FeCoRuGe (R3m) / PET-OMat-S (machine-learned potential) / V/N: 12.8 A^3/atom